Task: estimate the r2SCAN+rVV10 result for the band of the Si-O stretch of OH bonded to Ru and Si (mixed with the motion of the slab's own bonds; bend of CH bonded to two C and Ru; one mode per cell) at the reacting site after the step O-H* + Ru(EtCp)(dmpd) → O-Ru(EtCp)* + Hdmpd (dmpd = 2,4-dimethylpentadienyl) on α-cristobalite SiO2(101) with 4.9 single silanols per nm² (1.6 nm² cell) (remark: such values missed their lab check in r2SCAN+rVV10; the product may have lower forms).
Answer: harmonic frequency 855 1/cm and harmonic wavenumber ν̃ of the deuterated analogue (D instead of H) 854 1/cm